ordered Ge<sub>0.5</sub>Si<sub>0.5</sub>O<sub>2</sub> in No. 5, ε<sub>biax</sub> = -0.75% in the (001) plane; PET-MAD-S 1.6 (machine-learned potential); volume: 15.2 Å3/atom